Crystal	Space group	Case	Method	Result
NbTaLi2O6	R3	-	PW91	volume per atom 11.5 Å^3/atom
NiPtSi2	Pm	-	PBEsol	formation enthalpy -0.66 eV atom⁻¹
Mo2W5(001) slab	C2/m	slab thickness = 5.3 Å	PET-OMat-S (machine-learned potential)	surface energy σ 3.19 J m-2
InAlSc4N6	C2/m	-	PBE	a 16.31 Å; b-axis lattice constant 3.185 Å; cell parameter along the c axis 5.521 Å; conventional unit-cell parameter β 109.5 °
TiHfCSi	Pmc21	-	PBE	electronic density of states near the Fermi level (within about 0.2 eV) 0.324 states/eV per atom
hcp Lu(11-20) slab	-	slab thickness = 6.9 Å	PBEsol	electronic density of states near the Fermi level (within about 0.2 eV) 1.663 states/eV per atom
GeS2(10-11) slab	P3221	slab thickness = 8.0 Å	HSE06	computed direct band gap 1.615 eV
Al2Sc2SiO8	C2/m	-	PBEsol	hole conductivity effective mass (directional harmonic mean) 1.823 m0